PET-OMat-S (machine-learned potential) predicts that the neutral V_{Co} defect in CoIn6 (space group #123) (28-atom simulation cell, In-rich chemical potentials) has a ΔE_f of 0.18 eV.
TM gives the neutral Ag_{Pt} defect in LaPt2Ag3 (space group #191) (36-atom supercell, referenced to the pure elements) (remark: doubtful: it includes the strain energy of another functional's geometry) a ΔE_f of 0.46 eV.